{"compound": "Y2Mg6S9", "space_group": "P-31m", "method": "GGA-PBE", "average volume per atom [Å3/atom]": 20}
{"compound": "MgMo3S4", "space_group": "P-1", "method": "r²SCAN", "average volume per atom [Å3/atom]": 18}